TiSTe in R-3m, sheet, 3 layers | MS-PBEl (remark: doubtful) | work function: 4.54 eV
Mg4RhCu3 in P4/mmm | HISS | DOS near EF (about ±0.4 eV): 0.317 states/eV per atom
Nb6MnRh in Pm-3, neutral Rh monovacancy (VRh), 32-atom cell | OFR2 | DOS near EF (about ±0.4 eV): 1.052 states/eV per atom
Fe6B2Si in Immm, neutral antisite Si on the B sublattice (SiB) (9-fold site), 36-atom cell, from the pure elements | HSE06 (remark: doubtful: it includes the strain energy of another functional's geometry) | defect formation energy: 2.96 eV
MgTi2Pd4Zn in R-3m, neutral Pd monovacancy (VPd) (8-fold site), 32-atom cell, from the pure elements | r2SCAN | defect formation energy: 1.80 eV
SiSn in Pmm2, neutral Si vacancy (site 3 of 6), 24-atom cell, Si-rich | PBEsol (remark: doubtful: a label or description may not fit the structure that was computed) | defect formation energy: 0.48 eV
Mo3Cr (110) surface in P4/mmm, 8.7 Å film | vdW-DF3-opt2 | DOS near EF (about ±0.2 eV): 0.998 states/eV per atom
Cu2GeTe3 in Cm | r2SCAN | lattice parameter a: 7.317 Å | unit-cell parameter b: 12.65 Å | lattice parameter c: 4.291 Å | crystal density: 6.015 g cm⁻³ | average nearest-neighbor distance: 2.565 Å | mean bond length at the Ge site for 4-fold coordination: 2.664 Å [experimental value: Cu2GeTe3 (phase not stated): density 5.92 g/cm³]
cubic perovskite BaZrO3, Si substitutional on O (SiO), 8.33% Si | r2SCAN | total spin moment per cell: 2 Bohr magnetons
ordered Ga0.6Al0.4As (100) surface in I-4m2, 6.0 Å film | HSE03 | calculated minimum direct band gap: 1.156 eV [experimental value: Ga0.6Al0.4As (alloy, F-43m): band gap 1.92 eV (film, 296 K, band-edge photoluminescence peak energy, composition by AES)]
Sc3Rh2Pt in P4/mmm, Ti substitutional on Sc (TiSc) (next to 4 Pt and 4 Rh), 8.33% Ti | HSE06 | DOS near EF (about ±0.4 eV): 0.373 states/eV per atom
Zr3CuAl3Si2 in P31m, neutral Zr-on-Cu antisite, 54-atom cell, from the pure elements | MACE-MPA-0 (machine-learned potential) | defect formation energy: 2.29 eV
Ir3Co (100) surface in I4/mmm, 3.7 Å film | HSE06 | calculated VBM–CBM gap: 0.00 eV
Co4PdNi (010) surface in Amm2, 6.4 Å film | r2SCAN | DOS near EF (about ±0.2 eV): 0.804 states/eV per atom | spin polarisation near the Fermi level: -64.02 % | highest spin moment of any atom: 2.197 Bohr magnetons
VMo4Si3, (101) surface slab, about 11 Å thick (on the ordered crystal's own axes), with Nb for the outermost Mo | PBEsol | average nearest-neighbor distance: 2.496 Å | thickness between the outermost atoms: 9.841 Å | dNN between a substituted site and the rest of the film: 2.602 Å
RbLiWO4 in I-4 | PBEsol | C33: 22.93 GPa | C44: 7.10 GPa | ν_VRH: 0.280 | longitudinal sound velocity vl (polycrystalline): 2.844 km s⁻¹ | transverse elastic wave velocity in the polycrystal: 1.572 km s⁻¹ | elastic-constant Debye temperature TD: 196.9 K
InAl2As3 in Cm | r2SCAN | lattice parameter a: 7.118 Å | unit-cell parameter b: 12.33 Å | lattice parameter c: 4.106 Å | crystal density: 4.439 g cm⁻³ | average nearest-neighbor distance: 2.480 Å | mean bond length at the In site for 4-fold coordination: 2.631 Å
rock-salt HfN in Fm-3m, Ag substitutional on Hf (AgHf), 1 in 27 | PBEsol (remark: doubtful) | DOS near EF (about ±0.4 eV): 0.261 states/eV per atom
Nb3VGa2C2 (11-20) surface in P3m1, 7.7 Å film | r2SCAN | DOS near EF (about ±0.2 eV): 0.659 states/eV per atom
Ga6P5Sb in P3m1, Sn substitutional on Ga (SnGa) (site 2 of 6), 1 in 24 | HSE06 (remark: doubtful) | total spin moment per cell: 0.000 Bohr magnetons | highest spin moment of any atom: 0.000 Bohr magnetons
cubic Laves phase NpIr2, Hf substitutional on Np (HfNp), 1 in 8 | PBEsol+D3(BJ) | DOS near EF (about ±0.4 eV): 1.981 states/eV per atom | spin polarisation near the Fermi level: 58.58 % | total spin moment per cell: 22 Bohr magnetons | highest spin moment of any atom: 3.099 Bohr magnetons
Rb2ScAgF6 in R-3, Cd substitutional on Sc (CdSc), 1 in 4 | r2SCAN | lattice parameter a: 6.239 Å | lattice parameter c: 15.14 Å | mean distance between the dopant and its 6 nearest neighbours: 2.197 Å | volume change per atom: -0.242 %
ScAuIn (10-10) surface in P-62m, 11.0 Å film | HSE06 (remark: doubtful: it includes the strain energy of another functional's geometry) | surface energy γ: 1.45 J/m2
BaPtAl6 in P4/mmm, neutral Ba monovacancy (VBa), 32-atom cell | PBEsol | DOS near EF (about ±0.4 eV): 0.343 states/eV per atom